DFT results

titanium manganese boride (Ti$_{3}$MnB$_{4}$) (Pmmm), (0 1 3) slab
functional: DFT-r2SCAN
work function φ: 4.4 eV

V6AlGe (P4/mmm), (112) surface
functional: DFT-r2SCAN
work function φ: 4.5 eV

Sc-Fe-Al compound Sc$_{4}$FeAl$_{3}$ (Im$\bar{3}$m), (2 1 1) slab
functional: DFT-r2SCAN
work function φ: 3.2 eV

Zr2NiCu (P21/m), (20-1) surface, no spin
functional: DFT-r2SCAN
work function φ: 3.6 eV

Sc2GeP (Cmcm), (101) surface
functional: DFT-r2SCAN
work function φ: 4.0 eV

Fe-Zn compound Fe$_{8}$Zn (I4/mmm), (0 0 1) slab
functional: DFT-r2SCAN
work function φ: 3.8 eV

Zr4TiSiSb2 (I4/mcm), (110) surface
functional: DFT-r2SCAN
work function φ: 4.0 eV

scandium rhodium germanide (ScRhGe) (Pnma), (2 1 0) slab
functional: DFT-r2SCAN
work function φ: 4.2 eV

Zr4N5 (I4/m), (001) surface
functional: DFT-r2SCAN
work function φ: 2.8 eV

zirconium copper germanide (Zr$_{2}$CuGe$_{4}$) (Cmcm), (1 7 1) slab
functional: DFT-r2SCAN
work function φ: 4.4 eV

Ti-Nb compound TiNb$_{5}$ (Cmmm), (1 5 1) slab
functional: DFT-r2SCAN
work function φ: 4.1 eV

hexagonal MnPtGa (P63/mmc), (10-12) surface
functional: DFT-r2SCAN
work function φ: 4.5 eV